Computed values

Q: What does PW6B95-D3(BJ)//ωB97X-D3(BJ) give for the gas-phase ligand exchange Nb((CH3)3CN)(N(CH3)2)3 + BCl3 → Nb((CH3)3CN)(N(CH3)2)2Cl + BCl2N(CH3)2 (remark: not checked against measurements)?
A: The enthalpy of the singlet transition state for step 2 of 2 relative to the separated reactants at 298 K is -149.8 kJ/mol.

Q: What does DFT (r2SCAN) give for a Ga atom (with a share of the trapped electrons; neighbours O at 1.86, 1.88 and 2.13 Å; nearest metal Ga at 2.58 Å; 1.56 Å from the defect) at an O vacancy holding one H (charge -1; as H on metal; the missing O was bonded to 1 In and 2 Ga; nearest metals Ga at 1.6 Å, Ga at 1.6 Å, In at 2.3 Å, In at 3.4 Å and Ga at 3.6 Å) in non-crystalline In-Ga oxide of metal composition In:Ga = 1:1 (remark: a learned potential made the glass; metals trap two of the electrons, and in HSE06 such forms are almost never as stable as charge +1)?
A: The defect-induced increase in the s-electron population of the atom's sphere is 0.11.

Task: estimate the B3LYP-D4/C-PCM result for the first transition state in the aqueous cleavage of the B-O bond of B(OH)2-OSi(OH)3 (a cluster model of borosilicate glass) by HF2⁻ (no further explicit waters, etchant at 1 mol/L, associative path; at this point: B-F forms and H transfer).
Answer: length of the B–O bond to the leaving group 1.415 Å, magnitude of the imaginary wavenumber 276 cm^-1, B-F distance (forming bond) 1.884 Å and bond angle between the attacking and departing groups 99 degrees

Q: What does BEEF-vdW on rev-vdW-DF2 geometries give for an ordered monolayer of the thiol C6H6S (R-SH → RS* + H*, R = phenyl, H* on a surface anion) on bare anatase TiO2(101) (remark: not checked against measurements; a small difference, which magnifies errors; at one density or more, not every molecule is bonded to the surface; at one density or more, protons moved, so the layer isn't quite the equation's product)?
A: The reaction energy ΔE_r per molecule inserted into the monolayer (from 3.45 to 5.17 molecules/nm², negative if downhill) is 0.2 eV.

Q: What does r2SCAN+rVV10 give for the etch step (*Ge)(*Si)(*SiH)GeH + HCl(g) → (*Ge)(*SiH)GeHCl + *SiH (HCl breaking the Ge-Si back bond) on H/Si0.5Ge0.5(100)-(2×1) at a coverage of one H on each dimer atom (at the Ge initially bonded to H (1.54 Å), Si (2.40 Å), Si (2.46 Å) and Ge (2.44 Å), breaking its 2.40 Å bond, 1.22 nm² cell) (remark: one random arrangement of the alloy)?
A: The ΔZPE_ads (before reaction) is 0.03 eV and the vibrational zero-point correction to the product energy with respect to the infinitely separated reactants is 0.06 eV.

Task: estimate the B3LYP-D4/C-PCM with no outer waters result for [Ta(C5H8NO4)(OH)4(H2O)] in water (octahedral, singlet, ligand bound by 1 carboxyl O, protonated at amine N; ligand, in any protonation state: L-glutamate).
Answer: largest harmonic wavenumber 3837 cm^-1

Q: What does transition-state theory on PBEsol give for a Sn monomer on Rh(111) (remark: the same calculation in r2SCAN+rVV10 missed its lab check on barriers)?
A: The jump rate per path along the easiest diffusion direction at 25 °C is 1.2e+10 s⁻¹ and the jump rate per path along the easiest diffusion direction at 100 °C is 3.2e+10 s⁻¹.

Q: What does transition-state theory on RPBE//r2SCAN+rVV10 give for the etch step PF3(g) → F (on 1 In) + PF2 (on 1 As) (PF3 breaking its P-F bond) on bare InAs(110) (1.57 nm² cell) (remark: not checked against measurements; the saddle may be that of another motion)?
A: The common logarithm of the rate in s⁻¹ per empty site for crossing the barrier from the gas at 1 Torr and 25 °C is -13.6, the common logarithm of the rate in s⁻¹ per empty site for crossing the barrier from the gas at 1 Torr and 250 °C is -7.2 and the common logarithm of the rate in s⁻¹ per empty site for crossing the barrier from the gas at 1 Torr and 600 °C is -3.5.

Q: What does PBEsol on r2SCAN geometries give for Na_i diffusion in Si2Zr [#63] (cell edges c, a, b in order of increasing length) (remark: not checked against measurements)?
A: The energy barrier for migration parallel to [001] is 1.07 eV, the activation energy for migration within the (010) plane is 1.15 eV, the upper bound on the 3D migration barrier is 3.52 eV and the highest saddle-point energy along the Na diffusion path relative to bulk Na is 5.56 eV.

Task: estimate the LAK with a full core hole on r2SCAN geometries result for an O atom (neighbours Ga at 1.82 Å (which has 4 O), Zn at 1.96 Å (4 O), Zn at 1.97 Å (4 O)) in non-crystalline Ga-Zn oxide of metal composition Ga:Zn = 1:5 (sample 4, generated by quenching, no defect introduced, smeared by 1 eV, energy axis anchored to the peak position measured for ZnO) (remark: not checked against measurements; a learned potential made the glass).
Answer: maximum cross-section σ_max of the 1st of 2 O K-edge absorption peaks 1.20 Mb and peak absorption cross section at the oxygen K edge (2nd peak out of 2) 0.43 Mb

Task: estimate the RPBE result for the V_Nb–Ru_Nb center in Nb [#229] (in the most stable geometry along its diffusion pathway) (remark: the same calculation in PBEsol missed its lab check).
Answer: V_rel -13.3 Å^3

Task: estimate the optB86b-vdW on r2SCAN geometries result for V_Al[0] in Al3Ni2 [#164] (remark: not checked against measurements).
Answer: formation energy referenced to bulk Al 2.96 eV